AgZn$_{2}$GaTe$_{4}$ (Pm, no. 6) | LDA+U | average volume per atom: 28.0 Å3/atom
Ba$_{2}$Mg$_{6}$SiGe$_{2}$ (Amm2, no. 38) | r2SCAN | average volume per atom: 26.1 Å3/atom
KRb₂Sn₂Cl₈ (P-1, #2) | r2SCAN | average volume per atom: 40.9 Å3/atom
HfTiNbSn (P4mm, no. 99) | PBEsol | average volume per atom: 19.0 Å3/atom